compound; symmetry; functional; result
saltonseaite (K₃NaMnCl₆); R-3c; r2SCAN+U+rVV10; "K/μ 1.69; longitudinal acoustic velocity 4.19 km/s; shear wave velocity 2.41 km/s; average sound velocity 2.67 km/s; characteristic Debye temperature Θ 270 K; glass limit of κ_lat 0.57 W/(m K)"
Pd₂Cu₄Au₅; P-1; DFT (r2SCAN); "electric field gradient (EFG) Vzz at palladium nuclei -1.14 ×10²¹ V/m²; asymmetry parameter η of the Pd EFG tensor 0.87; Pd NQCC (absolute value) 18.1 MHz; highest-frequency Pd NQR line 4.90 MHz"
Gd₂RuO₆; C2/c; hybrid DFT (HSE06); computed Eg 2.2 eV
Ba₈InSn₂; Immm; DFT (r2SCAN); E_f -0.5 eV atom⁻¹
Rb₄OBr₂; I4/mmm; r2SCAN+rVV10 shifted to the HSE06 gap; "no(589 nm) 1.63; c-axis refractive index at 589 nm 1.71"
AgAsSeO₆; P312; DFT (r2SCAN); "electric field gradient (EFG) Vzz at selenium nuclei 1.59 ×10²¹ V/m²; asymmetry parameter η of the Se EFG tensor 0.00; electric field gradient (EFG) Vzz at oxygen nuclei -14.5 ×10²¹ V/m²; asymmetry parameter η of the O EFG tensor 0.91; O NQCC (absolute value) 8.95 MHz; highest-frequency O NQR line 2.40 MHz"
Nb₂As; Pmma; DFT (r2SCAN); "number of electrons in occupied 4d states per Nb atom 4.3; Nb 4d-band center vs. EF (occupied states) -2.69 eV; number of electrons in occupied 4s states per As atom 1.4; As 4s-band center vs. EF (occupied states) -12.66 eV; number of electrons in occupied 4p states per As atom 3.5; As 4p-band center vs. EF (occupied states) -4.93 eV"
grandidierite (MgAl₃SiO₆(BO₃)); -; DFT (r2SCAN); "second-order elastic constant C44 122 GPa; second-order elastic constant C55 58.7 GPa; second-order elastic constant C66 68.1 GPa"
La₂Ni₄Sn₃Ge; P-4m2; DFT (r2SCAN); "imaginary dielectric function ε2 (interband only) at 0.5 eV 64; imaginary dielectric function ε2 (interband only) at 0.75 eV 32; imaginary dielectric function ε2 (interband only) at 1 eV 23; imaginary dielectric function ε2 (interband only) at 1.25 eV 17; imaginary dielectric function ε2 (interband only) at 1.5 eV 16; imaginary dielectric function ε2 (interband only) at 2 eV 13"
CsCrSe₃; P-1; r2SCAN+rVV10; conduction-band effective mass 3.80 m0
Sc₆CP₂Se₃; C2/m; DFT (r2SCAN); "closest Sc–C contact distance 2.30 angstrom; closest Sc–P contact distance 2.59 angstrom; closest Sc–Se contact distance 2.69 angstrom"
Na₂CrCl₆; P2₁/c; r2SCAN+U; cell volume per atom 23 Å³ per atom
Fe₄Ni₁₅Ir; P4/mmm; DFT (r2SCAN); "mean Fe Bader volume 10.2 Å³; mean Ni Bader volume 10.9 Å³; mean Ir Bader volume 16.0 Å³"
Pt4Zn4Ga3; Immm; DFT (r2SCAN); density of states at the Fermi energy including spin-orbit interaction 0.34 per eV per atom
Mn₂ZnN; C2/m; DFT (r2SCAN); ρλ product along the least favorable axis 45.0 ×10⁻¹⁶ Ω m²
Y₇Ni₂Zn; P4/mbm; DFT (r2SCAN); E_f -0.2 eV atom⁻¹